DFT results

HSE run on AgW₅ in Cmmm, orthorhombic, (001)-plane biaxial strain: -1% finished: density of states within about 0.2 eV of the Fermi level = 0.488 states/eV per atom, energy relative to the unstrained cell = 5.122 meV/atom, mean in-plane stress, positive in tension = -5.390 GPa
G0W0+BSE run on LiNbO₃ (lithium niobate) in P4mm, tetragonal finished: binding energy of the lowest direct exciton = 0.655 eV, energy of the lowest bright exciton = 3.762 eV, refractive index at 589 nm with excitons = 2.176 [expt.: LiNbO3 (R3c): refractive index = 2.2 (at 1060 nm, 298 K)]
r²SCAN run on ScIn4N5 in I4/m finished: formation energy = -0.4 eV per atom
MACE-MPA-0 (machine-learned potential) run on AlCuRhHf in F-43m, cubic (remark: without LO-TO splitting) finished: highest zone-center phonon frequency = 251 cm⁻¹
GGA-PBEsol run on BaCdOSe in P63mc finished: volume = 25 Å³ per atom
GGA-PBEsol run on ZnTe (zinc telluride) in P6₄22, hexagonal, (11-20)-plane biaxial strain: +1.2% finished: energy relative to the unstrained cell = 2.110 meV/atom, mean in-plane stress, positive in tension = 1.211 GPa
GGA-PBEsol run on Sn₂InFe₃ in P6/mmm, hexagonal (remark: not the ground state) finished: lowest optical phonon at the zone centre (negative if imaginary) = 84.27 cm⁻¹
PBE0 run on Na2SrMgBi2 in P-4m2 finished: calculated smallest direct gap = 1.297 eV
SevenNet-l3i5 (machine-learned potential) run on Mg₂Si₂P₃Sb in C2, monoclinic (remark: without LO-TO splitting) finished: highest zone-center phonon frequency = 432 cm⁻¹
HSE run on LaTi2SnC in P4/mmm finished: largest spin moment on one atom = 1.047 μB
RPA@r2SCAN run on half-Heusler IrZrSb finished: formation energy = -1.0 eV per atom
r²SCAN run on AuGeAs in R3m finished: formation energy = 0.0 eV per atom